Formula  Space group  Case  Functional  Remark  Diffusion activation energy at constant vacancy concentration [eV]
TaC  Fm$\bar{3}$m, cubic  antimony diffusing by the vacancy mechanism, substitutional on the Ta site, paired with V_Ta  PBEsol on r2SCAN geometries  the same calculation in r2SCAN missed its lab check  5.30
HfC  Fm$\bar{3}$m, cubic  indium diffusing by the vacancy mechanism, substitutional on the Hf site, paired with V_Hf  r2SCAN  this method missed its lab check; a lower resting form isn't counted; a lower path may be missing  3.60
Ti$_2$AlN  P6$_3$/mmc, hexagonal  potassium diffusing by the vacancy mechanism, substitutional on the Al site, paired with V_Al  RPBE on r2SCAN geometries  the same calculation in r2SCAN missed its lab check  0.33
NbAl3  I4/mmm  Pt migration by the vacancy mechanism, on Al's site, paired with a vacancy of Al  RPBE on r2SCAN geometries  the same calculation in r2SCAN missed its lab check  2.22
Pd$_2$Si  P$\bar{6}$2m, hexagonal  sodium diffusing by the vacancy mechanism, substitutional on the Pd site, paired with V_Pd  optB86b-vdW on r2SCAN geometries  the same calculation in r2SCAN missed its lab check  1.12
IrAl  Pm$\bar{3}$m, cubic  tin diffusing by the vacancy mechanism, substitutional on the Al site, paired with V_Al  RPBE on r2SCAN geometries  the same calculation in r2SCAN missed its lab check; an upper bound  1.55
VN  P-6m2  Cd migration by the vacancy mechanism, on N's site, paired with a vacancy of N  optB86b-vdW on r2SCAN geometries  the same calculation in r2SCAN missed its lab check; a structure wasn't relaxed in its final electronic state; an upper bound  2.20
CoSi2  Fm-3m  Bi migration by the vacancy mechanism, on Si's site, paired with a vacancy of Si  r2SCAN  this method missed its lab check  0.55
ZrB$_2$  P6/mmm, hexagonal  gallium diffusing by the vacancy mechanism, substitutional on the Zr site, paired with V_Zr  r2SCAN  this method missed its lab check; may not be converged with the cell's size  4.22
RhAl  Pm$\bar{3}$m, cubic  zirconium diffusing by the vacancy mechanism, substitutional on the Al site, paired with V_Al  RPBE on r2SCAN geometries  the same calculation in r2SCAN missed its lab check  2.07
Ti3SiC2  P63/mmc  Ga migration by the vacancy mechanism, on Si's site, paired with a vacancy of Si  r2SCAN  this method missed its lab check  0.89
RuSi  Pm-3m  Na migration by the vacancy mechanism, on Ru's site, paired with a vacancy of Ru  optB86b-vdW on r2SCAN geometries  the same calculation in r2SCAN missed its lab check; an upper bound; sensitive to the numerical settings  3.29
Ta2C  P-3m1  Rh migration by the vacancy mechanism, on Ta's site, paired with a vacancy of Ta  r2SCAN  this method missed its lab check  2.57
ScAl  Pm$\bar{3}$m, cubic  nickel diffusing by the vacancy mechanism, substitutional on the Al site, paired with V_Al  optB86b-vdW on r2SCAN geometries  the same calculation in r2SCAN missed its lab check; the whole cell distorts, so it may depend on the cell's size  2.06
AuAl$_2$  Fm$\bar{3}$m, cubic  beryllium diffusing by the vacancy mechanism, substitutional on the Al site, paired with V_Al  PBEsol on r2SCAN geometries  the same calculation in r2SCAN missed its lab check  1.11
OsAl  Pm$\bar{3}$m, cubic  molybdenum diffusing by the vacancy mechanism, substitutional on the Al site, paired with V_Al  PBEsol on r2SCAN geometries  the same calculation in r2SCAN missed its lab check  4.89